Formula	System	Theory	Remark	Activation barrier (from the adsorbed state) [eV]	Transition-state energy (relative to the separated reactants) [eV]	Reverse barrier (from the adsorbed products) [eV]	Overall barrier (largest rise from any state to a later one, desorption included) [eV]
a-SiO2 (1.4 free OH nm⁻²)	etch step (*O)Si(OH)3 + H2O(g) → *OH + Si(OH)4(g) (H2O breaking the last Si-O back bond; once the site has reacted with 2 H2O), reaction site: Si, initial bonds to O: 1.62, 1.63, 1.63 and 1.64 Å, bond broken: 1.64 Å, cell area: 1.45 nm²	RPBE//r2SCAN+rVV10	r2SCAN+rVV10 missed its lab check on barriers; a higher saddle may lie on the way; one patch of a glass that a learned potential made; one site of one small amorphous model; the barrier may be largely the molecule's release from another site; the surface is metastable, as it has a lower form	1.99	1.34	1.22	1.99